Simulation summary

Within MVS, elemental chromium (Im$\bar{3}$m, #229) is found to have a density of electronic states g(E) within roughly 0.4 eV on either side of the Fermi level of 0.741 states/eV per atom.

Mn$_{6}$BSiGe (P$\bar{6}$, #174) was studied in DFT (PBEsol), where its density of electronic states g(E) within roughly 0.4 eV on either side of the Fermi level equals 0.909 states/eV per atom, its near-E$_{F}$ spin polarization equals 45.60 %, its largest single-site spin moment (m$_{max}$) equals 2.079 Bohr magnetons and its alloy formation enthalpy from the P$\bar{6}$2m parent compounds Mn$_{6}$BGe$_{2}$ and Mn$_{6}$BSi$_{2}$ equals 1.572 meV/atom.

A neutral Au interstitial in NiAu7 (Fm-3m) (32-atom cell) was studied in rMS-RPBEl (remark: doubtful: the average over energy may be far from the value at the Fermi level itself, and can even change the other way), where its density of electronic states g(E) within roughly 0.4 eV on either side of the Fermi level equals 0.474 states/eV per atom.

Within DFT (PBEsol), Ag substituting for Ni (site 2 of 6) in Fe3Co2PtNi6 (P3m1) (16.7% Ag) is found to have a density of electronic states g(E) within roughly 0.4 eV on either side of the Fermi level of 1.204 states/eV per atom, a near-E$_{F}$ spin polarization of -56.78 %, a total spin magnetic moment of the cell of 14.45 Bohr magnetons and a largest single-site spin moment (m$_{max}$) of 2.706 Bohr magnetons.

A neutral indium-site vacancy in BaPt$_{4}$In (F$\bar{4}$3m, #216) (24-atom cell) was studied in HSEsol, where its density of electronic states g(E) within roughly 0.4 eV on either side of the Fermi level equals 0.318 states/eV per atom.

A niobium dopant on a tantalum site in Ta$_{4}$AlSi (P4/mcc, #124) (1 in 16) was studied in hybrid DFT (HSE06), where its density of electronic states g(E) within roughly 0.4 eV on either side of the Fermi level equals 0.446 states/eV per atom.

Within HSEsol, a cadmium dopant on a gallium site (5-fold site) in Ba$_{2}$ZnGa$_{3}$Al$_{4}$ (C222, #21) (1 in 9) is found to have a density of electronic states g(E) within roughly 0.4 eV on either side of the Fermi level of 0.272 states/eV per atom.

Within TASK, Pt$_{12}$CoNi$_{2}$ (I4/m, #87) is found to have a density of electronic states g(E) within roughly 0.4 eV on either side of the Fermi level of 1.065 states/eV per atom, a near-E$_{F}$ spin polarization of -44.83 % and a largest single-site spin moment (m$_{max}$) of 2.330 Bohr magnetons.